First-principles data

formula & symmetry & case & method & remark & net spin magnetisation per cell [μB] & max. atomic spin moment m_s [μB] \\
\hline
PbMnI4 & R-3m & Cl substituting for I (next to 3 Mn), 1 in 16 & optB86b-vdW+U & - & 20 & 4.626 \\
Al3PAs2 & P3m1 & Te-for-P substitution (Te_P), in-plane biaxial strain of +1.2%, (0001) orientation (pseudocubic {111}), 1-in-4 substitution & PBE+D3 & doubtful & 0.091 & 0.012 \\
Hf3ZrSe8 & C2/m & neutral Hf vacancy (site 2 of 2), 24-atom cell & PBE+D3(BJ) & doubtful & 2.065 & 0.211 \\
PZT 50/50 & P4mm & vanadium-for-Ti substitution, 1 of 4 replaced & DFT-PBEsol & - & 1 & 0.608 \\
titanium orthosilicate & Pmn21 & As-for-O substitution (As_O) (next to 1 Si and 2 Ti), As doping level: 6.25% & BLYP & doubtful & 0.202 & 0.089 \\
potassium tetrachloroplatinate(II) & P4/mmm & neutral missing Pt atom (V_Pt), 28-atom supercell & WC & - & 2 & 0.330 \\
beta-Ga2O3 & C2/m & N substituting for O (site 3 of 3), 16.7% N & DFT (LDA) & - & 1 & 0.297 \\
rhombohedral sodium niobium oxide & R3c & P-for-O substitution (P_O), 1 of 18 replaced & r2SCAN+D3(BJ)-ATM & - & 1 & 0.423 \\